{"formula": "AlCl3* dissociation to AlCl2* + Cl* on the Al/Ir termination of IrAl(110), Cl-precovered at 7.8 nm⁻²", "case": "slab area 1.02 × 10⁻¹⁴ cm² per cell", "xc": "r2SCAN+rVV10//rev-vdW-DF2", "remark": "the same calculation in rev-vdW-DF2 missed its lab check on clean surfaces' barriers; the layer rearranges into a higher form than its reference, and a lower one may exist; only an estimate, as no saddle converged; the clean surface's value is doubtful", "change in apparent activation energy relative to the clean surface, both measured from the gas phase [eV]": 3.08}
{"formula": "*Ir(CH2CHCH2)3 → *Ir(CH2CHCH2)2(CH2CCH2) + *H on CH2CHCH2*-precovered Ir(111), 3.1 CH2CHCH2* nm⁻²", "case": "slab area 1.61 × 10⁻¹⁴ cm² per cell", "xc": "optB88-vdW//rev-vdW-DF2", "remark": "the same calculation in rev-vdW-DF2 missed its lab check on clean surfaces' barriers; it binds differently on the clean surface", "change in apparent activation energy relative to the clean surface, both measured from the gas phase [eV]": 0.87}
{"formula": "elementary step TaI5* → TaI4* + I* on TaSi2(10-12) (Si termination) with N(CH3)2 pre-adsorbed at 3.9 per nm²", "case": "slab area 1.53 × 10⁻¹⁴ cm² per cell", "xc": "r2SCAN+rVV10//rev-vdW-DF2", "remark": "the same calculation in rev-vdW-DF2 missed its lab check on clean surfaces' barriers; the surface itself rearranges; the clean surface was searched harder than the layer; it binds differently on the clean surface; the clean surface's value is doubtful", "change in apparent activation energy relative to the clean surface, both measured from the gas phase [eV]": 2.03}
{"formula": "the reaction HI* → H* + I* on Si-terminated PtSi(011) (axes b < a < c) precovered with 6.3 I per nm²", "case": "1.58 nm² cell", "xc": "rev-vdW-DF2", "remark": "this method missed its lab check on clean surfaces' barriers; the surface itself rearranges; the clean surface's value is doubtful", "change in apparent activation energy relative to the clean surface, both measured from the gas phase [eV]": 0.84}